Calculated properties

1. Co3In2O8 (C2/m): r2SCAN mean nearest-neighbour (NN) distance of indium for a coordination number of 6 2.183 Å
2. InIrO4 (P21/c): r2SCAN mean nearest-neighbour (NN) distance of indium for a coordination number of 6 2.159 Å
3. In2N5Sc2Y (C2/m): r2SCAN mean nearest-neighbour (NN) distance of indium for a coordination number of 6 2.348 Å
4. Fe3In4 (C2/m): PBEsol mean nearest-neighbour (NN) distance of indium for a coordination number of 6 2.767 Å